DFT results

## Pr2TaNbO8 (space group C2)
first-order quasi-harmonic phonons in HSE06 (with r2SCAN's k-mesh correction) results
HSE06 share of the thermal expansion from γ > 0 modes offset by γ < 0 modes at 300 K: 1 %

## ε1-Cu3Ge (space group Pmmn)
first-order quasi-harmonic phonons in HSE06 (with r2SCAN's k-mesh correction) results
HSE06 share of the thermal expansion from γ > 0 modes offset by γ < 0 modes at 300 K: 0.00 %